Calculated properties

1. ZrHfCN [P3m1, No. 156], neutral Zr-site vacancy (V_Zr) (next to 3 C and 3 N), 32-atom cell, from the pure elements: GGA-PBEsol ΔEf 7.11 eV
2. GaCuRhTa [F-43m, No. 216], neutral Ga-site vacancy (V_Ga), 32-atom cell, from the pure elements: r²SCAN ΔEf 2.11 eV
3. Au4SrAs2 [P4_2/mnm, No. 136], neutral As-site vacancy (V_As), 28-atom cell, from the pure elements: GAM (remark: doubtful: it includes the strain energy of another functional's geometry) ΔEf -0.10 eV
4. ZnMn4Ta [F-43m, No. 216], neutral Mn-on-Zn antisite defect (Mn_Zn), 24-atom cell, from the pure elements: LDA (remark: doubtful: it includes the strain energy of another functional's geometry) ΔEf 0.24 eV
5. Al7Ga5 [C2/m, No. 12], neutral Ga-on-Al antisite defect (Ga_Al) (next to 7 Al and 5 Ga), 36-atom cell, Al-rich: r²SCAN ΔEf -0.08 eV
6. CdSn4Se5 [I4], neutral Se vacancy (next to 1 Cd and 5 Sn), 30-atom cell, from the pure elements: MACE-MPA-0 (machine-learned potential) ΔEf 1.56 eV
7. BiGdO3 [Cm, No. 8], neutral O-site vacancy (V_O) (site 2 of 4), 30-atom cell, from the pure elements: SevenNet-0 (machine-learned potential) ΔEf 4.24 eV
8. Hf4ScN4 [I4/m, No. 87], neutral Sc-site vacancy (V_Sc), 36-atom cell, from the pure elements: HSE (remark: doubtful: it includes the strain energy of another functional's geometry) ΔEf 2.51 eV
9. Zn3AuSr2 [Fmmm, No. 69], neutral Sr interstitial (Sr_i), 36-atom cell, from the pure elements: PET-OMat-S (machine-learned potential) ΔEf 2.24 eV
10. Al5Ga2InN8 [P3m1, No. 156], neutral Ga-on-In antisite defect (Ga_In), 64-atom cell, from the pure elements: r²SCAN ΔEf -1.86 eV
11. Al2ScLa [Fm-3m, No. 225], neutral La-site vacancy (V_La), 32-atom cell, from the pure elements: HSE (remark: doubtful: it includes the strain energy of another functional's geometry) ΔEf 1.01 eV
12. SnAgAu6 [P-6m2, No. 187], neutral interstitial H (H_i), 24-atom cell, from the pure elements: HSE (remark: doubtful: it includes the strain energy of another functional's geometry) ΔEf 1.03 eV